## CuAu-ordered InGaP2 [#115]
LDA results
bulk modulus: 79 GPa

## Sn4TeSe3 [Pm-3m]
PBE results
bulk modulus: 48 GPa

## In3Ga2P3As2 [#8]
PET-MAD-S 1.6 (machine-learned potential) results
bulk modulus: 64 GPa

## Sc8YGaN10 [#10]
PET-MAD-S 1.6 (machine-learned potential) results
bulk modulus: 194 GPa

## CsLaZnTe3 [#63]
PET-MAD-S 1.6 (machine-learned potential) results
bulk modulus: 17 GPa

## TiNbSi4 [#38]
PET-MAD-S 1.6 (machine-learned potential) results
bulk modulus: 140 GPa

## PdNiGeSi [#31]
SevenNet-0 (machine-learned potential) results
remark: doubtful: it relaxed to a cell whose proportions differ from the given one's by over 8%
bulk modulus: 140 GPa

## TaNbC [P3m1]
PET-OMAD-S (machine-learned potential) results
bulk modulus: 210 GPa

## SnSi2Ge3 [#119]
SevenNet-0 (machine-learned potential) results
bulk modulus: 58 GPa

## W2AlN [#194]
PET-MAD-S 1.6 (machine-learned potential) results
bulk modulus: 259 GPa

## Mn3FeCo4B4 [Amm2]
PET-OMat-S (machine-learned potential) results
bulk modulus: 207 GPa

## Ga6BiPO14 [R3m]
GFN1-xTB (tight binding) results
bulk modulus: 90 GPa

## Y4Pt4SnGe3 [P-43m]
MACE-MPA-0 (machine-learned potential) results
remark: doubtful: the cell is unstable against strain in DFT
bulk modulus: 60 GPa

## FeNi2 [#139]
MEAM (force field) results
bulk modulus: 178 GPa

## Rb2PtI6 [Fm-3m]
r²SCAN results
bulk modulus: 12 GPa

## CsReN2F2 [#15]
PET-MAD-S 1.6 (machine-learned potential) results
bulk modulus: 29 GPa

## Y2InCu [P4/mmm]
PBEsol results
bulk modulus: 70 GPa

## Si4GeSn3 [P2]
PET-MAD-S 1.6 (machine-learned potential) results
bulk modulus: 62 GPa

## In2Al2P3As [#35]
PBE+D3(BJ)-ATM results
bulk modulus: 73 GPa

## RhCuAl4 [#97]
PET-MAD-S 1.6 (machine-learned potential) results
bulk modulus: 112 GPa

## CaY2Te2Se2 [#10]
PET-OMat-S (machine-learned potential) results
bulk modulus: 36 GPa

## ZrCuInBi [#129]
PET-OMat-S (machine-learned potential) results
bulk modulus: 87 GPa

## Cs3RbWSeO6 [P3]
PET-OMat-S+D3(BJ) (machine-learned potential) results
bulk modulus: 21 GPa

## W2MoS6O3 [#65]
PET-MAD-S 1.6 (machine-learned potential) results
bulk modulus: 104 GPa